Simulation summary

NaPd2S3 (P63mc, #186); r2SCAN+rVV10; net spin moment: 0.00 μB per atom
Ta4O5 (Cmmm, #65); r2SCAN+rVV10; net spin moment: 0.00 μB per atom
LaAl2C2 (P-3m1, #164); r2SCAN meta-GGA; net spin moment: 0.00 μB per atom
Li2MgPb3 (P4/mmm, #123); DFT (PBEsol); net spin moment: 0.00 μB per atom
Mg2CdF6 (P-31m, #162); r2SCAN meta-GGA; net spin moment: 0.00 μB per atom
NiHfS2 (P63mc); r2SCAN+rVV10; net spin moment: 0.00 μB per atom
CsZnAs (Imma); r2SCAN meta-GGA; net spin moment: 0.00 μB per atom
ThZr(CN2)N2 (P-3m1, #164); r2SCAN meta-GGA; net spin moment: 0.00 μB per atom
K5LiO2S (P4/mmm, #123); r2SCAN+rVV10; net spin moment: 0.00 μB per atom
NaSiO (P-3m1, #164); r2SCAN meta-GGA; net spin moment: 0.00 μB per atom
AlSe (Pnnm); r2SCAN meta-GGA; net spin moment: 0.00 μB per atom
Zn(NH2)F (P212121); r2SCAN+rVV10; net spin moment: 0.00 μB per atom
Li2Zn2TlP3 (Imm2, #44); r2SCAN meta-GGA; net spin moment: 0.00 μB per atom
CsRh3S6 (P-31m, #162); r2SCAN meta-GGA (remark: the magnetic order is undecided); net spin moment: 0.00 μB per atom
Ca2PI (R-3m, #166); r2SCAN+rVV10; net spin moment: 0.00 μB per atom
RhCuH2 (P-4m2); r2SCAN meta-GGA; net spin moment: 0.00 μB per atom
Cs3PdClF4 (P2/m, #10); r2SCAN+rVV10; net spin moment: 0.00 μB per atom
Ca2PF (R-3m, #166); r2SCAN meta-GGA; net spin moment: 0.00 μB per atom
Cs3Na2TaO5 (P-1, #2); r2SCAN meta-GGA; net spin moment: 0.00 μB per atom
CsBr2F (P4/mmm, #123); rev-vdW-DF2; net spin moment: 0.00 μB per atom
Cs3Te (I-42m, #121); r2SCAN+rVV10; net spin moment: 0.12 μB per atom
Ca3Cu2Zn2P4 (P-3m1); r2SCAN meta-GGA; net spin moment: 0.00 μB per atom
Bi2Sb (P-3m1); r2SCAN meta-GGA; net spin moment: 0.00 μB per atom
Pb(OH)Cl (C2/m); vdW-DF-cx; net spin moment: 0.00 μB per atom
BaPbHf2O6 (Fm-3m, #225); HSE06 hybrid DFT; net spin moment: 0.00 μB per atom
half-Heusler ZrNiGe; r2SCAN meta-GGA; net spin moment: 0.00 μB per atom
B2 YbAu; r2SCAN meta-GGA; net spin moment: 0.00 μB per atom
AuTlPb (F-43m, #216); DFT (PBEsol); net spin moment: 0.00 μB per atom
NaBiTi2O6 (R3); r2SCAN meta-GGA; net spin moment: 0.00 μB per atom
Sc2Cr3O12 (R-3, #148); r2SCAN meta-GGA; net spin moment: 0.00 μB per atom
Mg2HfRu2 (I4/mmm, #139); r2SCAN meta-GGA; net spin moment: 0.00 μB per atom
HfTiMo (P3m1, #156); r2SCAN meta-GGA; net spin moment: 0.00 μB per atom